Calculated properties

| formula | case | method | remark | ETS relative to the separated reactants [eV] | ETS − EIS, with the adsorbed state as initial state (IS) [eV] | energy of the adsorbed products relative to the separated reactants [eV] | net reaction energy with reactants and products at infinite separation [eV] |
|---|---|---|---|---|---|---|---|
| amorphous SiO₂ with 4.1 OH/nm² | reaction O-[C4H12NSi]* + MoCl5 → O-MoCl4* + [C4H12NSi]Cl at a full inhibitor layer of bis(dimethylamino)dimethylsilane (bound by SiMe2(NMe2)2 + H* → SiC4H12N* + C2H7N; 2.1 per nm²), less one molecule per cell,, 1.45 nm² supercell | rev-vdW-DF2//r2SCAN+rVV10 | not checked against measurements; one patch of a glass that a learned potential made; the reference layer relaxed to a lower form; the slab has a lower form | 1.51 | 2.19 | -0.23 | 0.23 |